First-principles data

Compound, Symmetry, System, Functional, Remark, Result
4H-SiC, "P6₃mc, No. 186", "point defect Sr_C, 2a (0, 0, 0.19)", r2SCAN with HSE06 band edges, further charges may be stable, (3+/4+) thermodynamic transition level above the valence band edge 0.61 eV; (3+/4+) thermodynamic transition level below the conduction band edge 2.54 eV; (2+/3+) thermodynamic transition level above the valence band edge 1.64 eV; (2+/3+) thermodynamic transition level below the conduction band edge 1.50 eV; (1+/2+) thermodynamic transition level above the valence band edge 2.02 eV; (1+/2+) thermodynamic transition level below the conduction band edge 1.12 eV
BiTe2Br4, P-1, "(01-1) surface, ending in 2 Br over TeBr2", r2SCAN+rVV10, -, perpendicular relaxation of the outermost bromine atoms away from the slab's central plane 0.01 Å
zincblende GaSb, -, "Si hopping between interstitial positions, charge state 0", RPA+ on r2SCAN's orbitals, -, 3D migration barrier 0.45 eV
IrRh₄Y₅, "P4/mmm, No. 123", "(001) surface, terminated by half a plane of Rh over Y, Rh, Y, Rh, Y and Rh", r2SCAN, -, work function Φ 3.60 eV
Ag2Te3S, Cc, "(001) surface, ending in half a plane of Te over Te and S and, on the other side, ending in half a plane of Te over Ag", r2SCAN+rVV10, -, average surface energy 0.45 J m⁻²; directionally averaged mean tensile surface stress f 0.2 N/m
BaCuS3, P21, "(010) surface, ending in S over S and BaCuS and, on the other side, ending in BaCuS over S", r2SCAN+rVV10, -, average surface energy 0.62 J m⁻²; directionally averaged mean tensile surface stress f 0.2 N/m
Al₄Ba₇Ge₉, "Fmm2, No. 42", "(111) surface, terminated by Al over Ba and, on the other side, terminated by 2 Ba over Ge", r2SCAN, -, average surface energy 0.63 J m⁻²; directionally averaged mean tensile surface stress f 0.4 N/m
Zn₇CdSe₈, "F4̄3m, No. 216", "point defect Pr_Cd, growth conditions giving the lowest defect formation energy", r2SCAN with HSE06 band edges, further charges may be stable, energy of defect formation with the Fermi level at the gap centre 1.41 eV
C₂H₈Cl₂CuN₄, "C2/c, No. 15", "(100) surface, terminated by CuNCl over N, from the bulk band edges", HSE06, -, valence band maximum below the vacuum level 7.49 eV
wurtzite GaN, P63mc, Fe on Ga's site next to Li on Ga's site, HSE06, shallow levels aren't counted, highest thermodynamically stable charge state 1 e; lowest stable charge state q_min -2 e
Nb₂PS₁₀, "P2₁2₁2, No. 18", "point defect As_S, Wyckoff 4c, x = 0.17, y = 0.11, z = 0.6", HSE06, -, (0/1+) thermodynamic transition level above the valence band edge 0.12 eV; donor ionization energy (0/1+) 2.23 eV; acceptor ionization energy (1-/0) 1.21 eV; (1-/0) thermodynamic transition level below the conduction band edge 1.15 eV
Fe2O2(TeO3), P21/c, "(10-1) surface, ending in O over O and Fe", r2SCAN+U, -, specific surface energy 0.98 J m⁻²